Calculated properties

Formula, Symmetry, System, Method, Remark, Result, measured
alpha-Y2Si2O7, P-1, -, r²SCAN, -, ΔEf -3.50 eV/atom, -
tetragonal LiBO2, -, -, r²SCAN, -, mean sound velocity (Debye average) 7.06 km s⁻¹; highest acoustic velocity v_max over all propagation directions 11.66 km s⁻¹; lowest elastic wave velocity along any direction 4.80 km s⁻¹; polycrystalline acoustic impedance 31.1 MRayl; amorphous limit of the lattice thermal conductivity at 300 K from the Cahill model 1.93 W/mK, -
Ba3HgTl, Cmcm, -, r2SCAN+rVV10, -, ΔEf -0.49 eV/atom, -
Ba2InTaO6, Fm-3m, temperature: 300, r²SCAN, -, "lattice thermal conductivity along the c axis at 300 K (BTE, r2SCAN) 6.59 W/mK", -
Pb2Se3 (01-12), P-3m1, -, r2SCAN+rVV10, -, specific surface energy 0.30 J m-2, -
Ru2Ge3, Pbcn, -, HSE, -, theoretical Eg 0.87 eV, "band gap = 0.52 eV (orthorhombic, resistivity vs temperature)"
Sr4SbAsO, P4/nmm, temperature: 300, "Boltzmann equation in PET-MAD, on a structure that the potential relaxed and DFT didn't", -, MLIP-predicted mean relative line width of the phonon modes at 300 K from the Peierls-Boltzmann equation 15.55 %, -
K2NiF4-type Ba2SnO4, -, -, r2SCAN+rVV10, -, crystallographic density Dx 6.68 g/cm³; energy above the convex hull of competing phases -29 meV per atom; cohesive energy per atom 5.46 eV/atom, "Ba2SnO4 (I4/mmm): density = 6.4 g/cm³ (nanostructure, experimental, nanocrystalline powder, hydrostatic in toluene)"
HfRhSi, Pnma, -, r²SCAN, -, incompressibility 203 GPa, -
CrAsO4, Pnma, -, r2SCAN+U, -, incompressibility 109 GPa, -
BaBi3Fe3TiO12, R3, -, r2SCAN+U, -, net magnetic moment μ 0.00 Bohr magnetons per atom, -
Ti2MoCu, Fm-3m, -, r²SCAN, -, crystallographic density Dx 7.12 g/cm³; energy above the convex hull of competing phases 23 meV per atom; cohesive energy per atom 4.84 eV/atom; DOS(EF) 0.77 per eV per atom, -
Ba2HoNbO6 (110), Fm-3m, -, r²SCAN, -, specific surface energy 1.41 J m-2, -
Nd2O2S, P-3m1, -, r2SCAN+rVV10, 4f moments left out, net magnetic moment μ 0.00 Bohr magnetons per atom, -
Th2Mo2C3, C2/m, (001) surface, r²SCAN, -, specific surface energy 1.81 J m-2, -
CaYO2(O2), Cm, -, "r2SCAN, with HSE06's ε∞", -, low-frequency dielectric constant 9.0, -
Mg2In2SeS4, P-3m1, -, HSE, -, theoretical Eg 1.23 eV, -
AgV2O6, P-1, -, r²SCAN, -, "phonon mean-free-path at a normalised accumulated thermal conductivity of 0.5 at 300 K (Peierls–Boltzmann equation, r²SCAN) 10.0 nm; Γ_4ph/Γ_total of heat-carrying phonons at 300 K (r2SCAN, BTE) 7.0 %", -
SmAgIn2, I4/mmm, -, r²SCAN, -, mean atomic volume 23.6 Å^3/atom, -
K2Pd2Sn, Immm, -, r2SCAN+rVV10, -, mean atomic volume 26.8 Å^3/atom, -
K2AsS3, C2/m, -, r²SCAN, -, "phonon thermal conductivity κph in the direction where it is highest, from the Boltzmann equation with r2SCAN at 300 K 1.04 W/mK; r2SCAN gain in phonon thermal conductivity at 300 K with all elements monoisotopic 0.52 %", -
In2AlSb3, I-4m2, "temperature: 300, mass of: In, mass: 69.7", "Boltzmann equation in r2SCAN+rVV10, with In's mass set to 69.7", -, "orientation-averaged phonon thermal conductivity at 300 K from the Boltzmann transport equation using r²SCAN and a modified mass for one element 17.40 W/mK; lattice thermal conductivity along the most conductive direction at 300 K (BTE, r2SCAN, atomic mass of one element changed) 19.98 W/mK; minimum over directions of the lattice thermal conductivity κl at 300 K from r2SCAN Boltzmann transport with mass substitution on one element 12.24 W/mK; ratio of κph along the most conductive direction to that along the least conductive at 300 K with one element assigned a different mass (Boltzmann transport, r²SCAN meta-GGA) 1.63; direction-averaged κL at 300 K without isotope scattering (r2SCAN phonon BTE, modified atomic mass for one element) 17.58 W/mK; mean fractional linewidth ⟨Γ/ω⟩ at T = 300 K from the phonon BTE (r2SCAN, one element assigned a different mass) 0.55 %", -
MnAl2, I4/mmm, -, r²SCAN, -, resistivity times electron mean free path along the axis where the product is smallest 9.7 10⁻¹⁶ Ω m²; ρ0λ along the worst transport axis 73.0 10⁻¹⁶ Ω m²; majority-minus-minority spin polarisation of the current 0.00 %, -
CaSiTeO6, P312, -, r²SCAN, -, "phonon thermal conductivity κph in the direction where it is highest, from the Boltzmann equation with r2SCAN at 300 K 17.35 W/mK", -